Simulation summary

Task: estimate the r2SCAN on HSE06 geometries result for Sn on Hf's site next to W on Hf's site in monoclinic HfO2 (P21/c) (charge -1, spin 1/2, about C1 symmetry, nucleus: Sn with 6 O at 2.06 to 2.39 Å, part of the defect, 3.43 Å from the atom with the most spin) (remark: this charge is never the stable one; may be spin-contaminated).
Answer: spin density integrated over the atom's Voronoi cell -0.346 electrons

Task: estimate the r2SCAN+rVV10 result for the band of the O-H stretch of weakly hydrogen-bonded OH bonded to three La (the lower in wavenumber of 2 such; one mode per cell) at the reacting site after the step O-H* + HfCl4 → O-HfCl3* + HCl on hydroxylated hexagonal La2O3(0001) at a coverage of 10.0 OH per nm² (supercell cross-section 1.2 nm²) (remark: such values missed their lab check in r2SCAN+rVV10; one of several forms of this termination; the product may have lower forms).
Answer: band position (harmonic approximation) 3677 cm-1 and ν̃_harm with H replaced by ²H 2676 cm-1

Task: estimate the r2SCAN+rVV10 on rev-vdW-DF2 geometries result for an ordered monolayer of the carboxylic acid C19H38O2 (R-COOH → RCOO* + ½ H2, R = octadecyl) on clean Ru(0001) (molecular coverage 5.29 nm⁻², 1 per periodic cell) (remark: this kind of calculation missed its lab check; such changes were mostly too negative).
Answer: ΔΦ -1.82 eV

Q: What does DD-r2SCAN give for the V_O-La_Al associate in alpha-alumina (net spin moment: 0 μB for charge +2, 1 μB for charge +1, metastable defect configuration for charge +1)?
A: The E(2+/+) - E_VBM is 5.37 eV and the E_CBM - E(2+/+) is 4.78 eV.

Q: What does DFT (r2SCAN) give for an O atom (bonded to 1 In, 1 Ga and 2 Zn; to 2 In, 1 Ga and 1 Zn without the defect; 3.39 Å from the defect) at an O vacancy (charge 0; the missing O was bonded to 2 In and 2 Zn; nearest metals In at 1.9 Å, In at 1.9 Å, Zn at 2.2 Å, Zn at 2.3 Å and Ga at 3.4 Å) in a-InGaZnO4 model prepared by cooling at 3 K/ps (remark: such values missed their lab check; a learned potential made the glass)?
A: The ¹⁷O quadrupolar coupling constant C_Q is -3.39 MHz and the EFG asymmetry parameter η is 0.49.

Task: estimate the PBE0-D3(BJ)//ωB97X-D3(BJ) result for the gas-phase dissociative ionization e⁻ + Sn(NMe2)3 → Sn(NMe2)2 + NMe2⁺ (rearranged) + 2 e⁻ (remark: not checked against measurements).
Answer: 0 K thermochemical threshold energy 6.70 eV

Task: estimate the binary-encounter-Bethe (BEB) theory on G0W0 levels//ωB97X-D3(BJ) result for gaseous TaEt (name: ethyltantalum) (remark: not checked against measurements).
Answer: total electron ionization (EI) cross-section maximum 14.1 Å² and position of the maximum in the electron ionisation cross-section 58 eV

Q: What does ωB97M-V/C-PCM//B3LYP-D4 give for the aqueous cleavage of the Zr-O bond of Zr(OH)2F-OZr(OH)3 (a cluster model of ZrO2) by HF (3 further explicit waters, etchant at 1 mol/L, a path on which the metal first binds the new group) (remark: this method missed its lab check; the metal has fewer neighbors than in many solids, so may react far more easily than its film; the metal may hold too few waters; ωB97M-V's barriers on metals are below measured ones; forms with a further bridge, which can be much lower, were left out)?
A: The activation free energy at 25 °C (largest rise from the reactants or any earlier minimum) is 64.1 kJ mol⁻¹ and the log₁₀(k_TST/s⁻¹) per bond (25 °C, [etchant] = 1 M) is 1.6.

Q: What does HSE06-D3(BJ)//r2SCAN+rVV10 give for the etch reaction ScF3(s) + CH3COOH(g) → ScF2(CH3COO)(g) + HF(g) of bulk ScF3 (Pm-3m) (remark: only r2SCAN+rVV10 has a lab check's verdict)?
A: The overall ΔE per removed atom is 3.22 eV.

Task: estimate the DFT (r2SCAN) result for Ag_i at the Lomer dislocation in germanium (Fd-3m, no. 227) (Burgers vector 1/2⟨110⟩, line along ⟨110⟩, glide plane (001), core structure: 5/7 ring, one defect per 16.1 Å of line) (remark: this method missed its lab check in Si; the clean dislocation would itself be charged; the crystal between the cell's cores is strongly sheared).
Answer: defect–dislocation binding energy for q = +1, positive for attraction 1.15 eV

Task: estimate the hybrid DFT (HSE06) result for the H_i-Hf_Al associate in 2H-aluminum nitride (minimum-energy configuration at every charge state) (remark: not checked against measurements).
Answer: hydrostatic strain-induced shift in formation energy for charge state q = 0 at ΔV/V = -1.5% 220 meV, hydrostatic strain-induced shift in formation energy for charge state q = 0 at ΔV/V = +1.5% -213 meV, change in defect formation energy at -2% biaxial strain in the (001) plane for charge state 0 438 meV, change in defect formation energy at +2% biaxial strain in the (001) plane for charge state 0 -455 meV, formation energy at -1% strain under [100] uniaxial stress relative to the unstrained crystal, charge state 0, energetically most favourable orientation 59 meV and formation energy at +1% strain under [100] uniaxial stress relative to the unstrained crystal, charge state 0, energetically most favourable orientation -91 meV

Task: estimate the PBEsol on r2SCAN geometries result for vacancy-mediated manganese diffusion in TaTiN2 (I41/amd, no. 141) (alloy with ordered site occupancy, diffusing atom at a N lattice site, forming a pair with a missing N atom) (remark: the same calculation in r2SCAN missed its lab check; a lower path may be missing; diffusion in real samples may be far faster).
Answer: Q with thermal equilibrium vacancies (relative to N2) 4.19 eV

Task: estimate the r2SCAN+rVV10 result for the reaction Si-O + NH3 → Si-NH2 + H-O of one molecule with one Si-O bond in glassy HfSiO4 (one typical scissile bond of 1.59 Å, first coordination shell of the attacked Si: 4 O, of the leaving O: 1 Si and 1 Hf subtending 157°) (remark: barely checked against measurements; a learned potential made the glass; other bonds change too; probably about 0.2 eV too low, to judge by coupled cluster on molecules; the search is unsure in glasses with a metal; includes the molecule's move from another atom, where it may react more easily; the attacked bond doesn't fully break; a higher saddle may lie on the way).
Answer: ΔE‡ relative to the molecule's lowest minimum beside the bond 3.29 eV

Q: What does DFT (PBEsol) give for a bcc Mo bicrystal with In at its Σ3 (110) twist boundary (area per solute atom of 0.84 nm²) (remark: only its sign in r2SCAN was checked against measurements)?
A: The Rice-Wang embrittlement energy per solute atom, signed negative for embrittlers and positive for cohesion enhancers, solute at its lowest-energy site on either fracture surface is -2.08 eV.

Q: What does r2SCAN+rVV10//rev-vdW-DF2 give for atomic Cl adsorbed on Si-terminated MnP-type RhSi(011) (axes b < a < c) precovered with 7.6 Cl per nm² (cell cross-section 1.58 nm^2) (remark: the same calculation in rev-vdW-DF2 missed its lab check on clean surfaces)?
A: The chemisorption or physisorption energy (negative if bound) is -2.64 eV and the ΔΔE_ads vs. clean surface (positive = weaker binding) is 1.09 eV.

Q: What does DFT (r2SCAN) give for an O vacancy holding one H (charge 0; with one electron trapped on metals) in amorphous indium zinc oxide with an atomic In:Zn ratio of 1:5 (remark: not checked against measurements; a learned potential made the glass; such forms are almost never the stable ones; most sites may ionize in a larger cell; some sites aren't minima in HSE06; some sites have a separate and much higher structure than the next lower charge's)?
A: The standard deviation of the full EPR spectrum due to In, Ga and H hyperfine coupling, averaged over 9 sites is 215.6 mT, the narrowest overall EPR linewidth (standard deviation) from In, Ga and H hyperfine interactions across 9 sites is 6.6 mT, the highest root-mean-square width of the overall ESR hyperfine envelope from In, Ga and H nuclei among 9 sites is 640.2 mT and the site-to-site scatter (1σ, 9 sites) in the standard deviation of the entire EPR pattern arising from In, Ga and H hyperfine interactions is 213.5 mT.

Q: What does r2SCAN on r2SCAN+rVV10 geometries give for a free-standing (0001) film of 6 cation layers cut from wurtzite (P63mc) ZnO (2×2 cell, with 2 × (OH⁻ added on the positive face and H⁺ added on the negative face) per 36 Å² cell) (remark: not checked against measurements; the bare film is only metastable)?
A: The ΔE per surface charge pair added by H2O uptake, vs. the bare slab (negative if favorable) is -3.070 eV.

Q: What does LAK on r2SCAN geometries give for a Zn atom (bonded to 4 O; 3.62 Å from the defect) at interstitial H (charge -1; as H on metal; nearest metals Zn at 1.6 Å, Ga at 2.9 Å, Zn at 3.0 Å, Zn at 3.2 Å and Ga at 3.4 Å) in amorphous Ga-Zn oxide (Ga:Zn = 1:2) (remark: such values missed their lab check; a learned potential made the glass; usually not the lowest form at this charge)?
A: The nuclear quadrupole coupling constant C_Q of ⁶⁷Zn is 49.6 MHz.

Task: estimate the ωB97M-V/SMD//B3LYP-D4 result for aqueous Si-N scission with the HF/H3O⁺ pair as the etchant (SiF3-NHBH2 cluster for SiBN) (3 additional explicit water molecules, 1 M preassociated etchant, associative pathway) (remark: this method missed its lab check; ωB97M-V's Si-N barriers are far below those from measured etch rates).
Answer: activation free energy at 25 °C (largest rise from the reactants or any earlier minimum) 56.7 kJ mol⁻¹ and log10(k_Eyring/s⁻¹) per bond at 25 °C with 1 mol/L pre-associated etchant 2.9

Q: What does binary-encounter-Bethe (BEB) theory on G0W0 levels//ωB97X-D3(BJ) give for gaseous GaMe2(nBu) (name: butyldimethylgallium) (remark: not checked against measurements)?
A: The total electron impact ionisation cross-section at 10 eV is 0.172 Å², the total electron impact ionisation cross-section at 12 eV is 0.788 Å², the total electron impact ionisation cross-section at 15 eV is 3.06 Å², the total electron impact ionisation cross-section at 20 eV is 8.10 Å², the total electron impact ionisation cross-section at 30 eV is 15.2 Å² and the total electron impact ionisation cross-section at 50 eV is 20.8 Å².

Task: estimate the HSE06 on r2SCAN geometries result for an O atom (bonded to 3 Ga; 3.42 Å from the defect) at interstitial H (charge -1; as a hydroxyl; nearest metals Ga at 2.4 Å, Ga at 2.4 Å, Ga at 2.5 Å, Ga at 3.0 Å and Ga at 3.2 Å) in non-crystalline Ga2O3 (remark: such values missed their lab check; a learned potential made the glass; metals trap two of the electrons).
Answer: ¹⁷O quadrupolar coupling constant C_Q 5.14 MHz

Task: estimate the result of a mean-field microkinetic model on r2SCAN+rVV10//rev-vdW-DF2 (worse than guessing on published processes) for thermal ALD of Ni2Al3 on Al-terminated Ni2Al3(10-11) from Ni(dmap)2, then AlCl3, then H2 (doses: 10 Pa for 2 s then 100 Pa for 10 s then 100 Pa for 10 s, with 5 s purges, dmap: 1-dimethylamino-2-propoxide) (remark: this model missed its lab check; growth from the precursor alone may be false; the precursor already loosens a ligand as it lands; the model has no sink for the precursor's carbon, so any that stays limits growth; saturation is unsure, as dense layers rebuild the surface; self-limited growth, off the film's composition, with solid Al2O3 favoured; not yet steady).
Answer: net GPC (Al, 300 °C) 0.00 atoms/nm², net GPC (Ni, 300 °C) 1.3 atoms/nm², net GPC (Al, 400 °C) 0.012 atoms/nm² and net GPC (Ni, 400 °C) 0.16 atoms/nm²

Task: estimate the r2SCAN+rVV10 result for layered hexagonal (held flat) AlN with Zn on 16.7% of the cation sites and Zr on 16.7% of the cation sites (clamped to the wurtzite phase's (0001) plane at -3% biaxial strain, one quasi-random Al32Zn8Zr8N48 cell).
Answer: mean Al charge state from Bader partitioning, positive for electron loss 2.50 e, mean Zn charge state from Bader partitioning, positive for electron loss 1.05 e, mean Zr charge state from Bader partitioning, positive for electron loss 2.29 e and mean N charge state from Bader partitioning, positive for electron loss -2.23 e

Q: What does hybrid DFT (HSE06) give for interstitial O near the interface of amorphous HfO2 on amorphous InGaZnO4 (5.9 Å into the amorphous InGaZnO4 from interface 2, bonded to 1 In + 1 O + 1 Zn at charge 0, bonded to 1 Ga + 1 In + 1 Zn at charge -2) (remark: one site in one model; a metastable level; its depth differs with its charge; this method missed its lab check; includes rebonding)?
A: The vertical charge transition level above the VBM of amorphous InGaZnO4 (charge -1 → -2) is 3.20 eV, the reorganization energy in the final charge state, q = -1 → -2 is 1.80 eV and the mass-weighted distortion ΔQ (-1/-2) is 8.7 amu^½ Å.

Q: What does RPBE on rescaled rev-vdW-DF2 geometries give for substitutional Pd on one Si site 4.4 Å below the Si-terminated (112) surface of tetragonal WSi2 (remark: the same calculation in rev-vdW-DF2 missed its lab check on pure metals)?
A: The formation energy of substitutional Pd on the Si site (referenced to the elemental solids) is 1.97 eV.

Task: estimate the result of a mean-field microkinetic model on RPBE//rev-vdW-DF2 (worse than guessing on published processes) for thermal ALD of Ni2Si on Ni-terminated δ-Ni2Si(100) (axes b < a < c) from Ni(dmap)2, then SiH3Cl (doses: 10 Pa for 2 s then 100 Pa for 10 s, with 5 s purges, dmap: 1-dimethylamino-2-propoxide) (remark: this model missed its lab check; growth from the precursor alone may be false; the model has no sink for the precursor's carbon, so any that stays limits growth; some by-products' volatility is assumed; saturation is unsure, as dense layers rebuild the surface; no growth of Ni2Si, with solid SiC favoured; that may be false, as this functional puts deposition too far uphill).
Answer: net GPC (Ni, 200 °C) 0.00 atoms/nm² and net GPC (Si, 200 °C) 0.0093 atoms/nm²

Q: What does LAK on r2SCAN geometries give for Pmc2₁ MgZnO2 with an Hf-for-Mg substitution level of 3.12% (6.6×10²⁰ cm⁻³) (atomically ordered alloy, neutral dopants on a regular lattice, r2SCAN cell of the dopant-free crystal, SOC off) (remark: not checked against measurements)?
A: The εF − εc for rigid undoped-host bands at matched electron concentration is 1.084 eV and the D(EF) for rigid bands of the pure host at matched electron density is 2.3e+21 per eV per cm³.

Q: What does DD-r2SCAN give for the Ti_Si-Mg_Si associate in β-silicon nitride (minimum-energy configuration at every charge state) (remark: its two charges lie on unlike sites or axes; not checked against measurements)?
A: The E(0/-) - E_VBM is 1.36 eV, the pressure dependence of the (0/-1) level above EV, d(ET − EV)/dP is 21 meV/GPa and the pressure coefficient of EC − ε(0/-1) is -7 meV/GPa.

Task: estimate the PBEsol ΔSCF on HSE06 geometries result for the mean line of the regular Hf atoms inside the amorphous HfO2 in a stack of La-doped HfO2/SiO2 on Si(001) (remark: one small model of the interface).
Answer: difference of the Hf 4f binding energy from that of gaseous HfF4 (the solid's counted from the valence band maximum of Si, and the gas's from the vacuum level) -8.57 eV

Q: What does r2SCAN with half a core hole give for an O atom (neighbours Zn at 1.89 Å (which has 3 O), Zn at 1.96 Å (4 O), Zn at 2.00 Å (4 O), Zn at 2.10 Å (4 O); 2.46 Å from the defect) at an O vacancy (charge +2; the missing O was bonded to 1 In, 1 Ga and 2 Zn; nearest metals Ga at 1.9 Å, Zn at 2.3 Å, Zn at 2.3 Å, In at 2.8 Å and Zn at 3.4 Å) in amorphous 1:3:2 indium-gallium-zinc oxide (smeared by 1 eV, energy axis anchored to the peak position measured for ZnO) (remark: such values missed their lab check; a learned potential made the glass)?
A: The O K-edge absorption onset at a cross section of 0.25 Mb is 531.94 eV, the E_centroid (O K-edge XAS, 528–548 eV) is 538.88 eV, the energy position of peak 1 of 3 in the O K-edge X-ray absorption near-edge structure is 534.3 eV, the energy position of oxygen K-edge XANES peak 2 of 3 is 536.8 eV and the O K-edge absorption peak energy (3rd of 3 peaks) is 546.4 eV.

Q: What does HISS + transition-state theory with a kT/h prefactor give for a Si dangling bond (backed by two Si and one O) near the interface of SiO2 on Si0.75Ge0.25(001) strained to Si (0.7 Å into the Si0.75Ge0.25 from interface 2, total charge 0, reaction: Si-F → bare Si + F in a nearby bond) (remark: one path at one site in one model; a lower spin state wasn't relaxed; not checked against measurements)?
A: The decimal log of the forward reaction rate in 1/s at 125 °C is -25.9, the decimal log of the forward reaction rate in 1/s at 400 °C is -9.8, the log₁₀(kr / s⁻¹) at 125 °C is 2.8 and the log₁₀(kr / s⁻¹) at 400 °C is 7.2.

Q: What does collision-limit rate theory on r2SCAN-D4//ωB97X-D3(BJ) give for the protonolysis reaction GaF3 + HN(CH3)2 → Ga(N(CH3)2)F2 + HF in the gas phase (remark: the same calculation in ωB97M-V missed its lab check on rates; no saddle was found, and the real rate may be far lower; the pair may be trapped as a complex)?
A: The upper bound on log10(k∞/cm³ molecule⁻¹ s⁻¹) at 100 °C is -13.5, the upper bound on log10(k∞/cm³ molecule⁻¹ s⁻¹) at 200 °C is -12.7, the upper bound on log10(k∞/cm³ molecule⁻¹ s⁻¹) at 300 °C is -12.2 and the upper bound on log10(k∞/cm³ molecule⁻¹ s⁻¹) at 400 °C is -11.9.